Simulation summary

[HISS] C on Si's site with added H near the interface of SiO2 on the polar faces of 4H-SiC, 6.4 Å into the 4H-SiC from interface 2, the C face, (000-1), of 4H-SiC against SiO2 (remark: one site in one model; the passivant doesn't stay bonded at the defect; the same calculation in HSE06 missed its lab check): (+1/0) charge transition level above the VBM of 4H-SiC = 1.71 eV, (0/-1) charge transition level above the VBM of 4H-SiC = 3.05 eV